First-principles data

Task: estimate the r2SCAN result for Na replacing Hf (Na_Hf) in m-HfO2 (net magnetization 2 μB (q = +1), 1 μB (q = 0)) (remark: the same atoms are lower as another defect; one charge would lose its carrier to a band; such values missed their lab check).
Answer: effective phonon energy at charge +1, +1/0 configuration coordinate 19 meV, reorganization energy in charge state 0, from the optimized geometry of charge state +1 1.07 eV, Huang–Rhys factor S for relaxation in charge state 0 from the geometry of charge state +1 39, effective phonon energy at charge 0, +1/0 configuration coordinate 22 meV and luminescence band width at 0 K for capture of an electron by the defect with charge +1 0.44 eV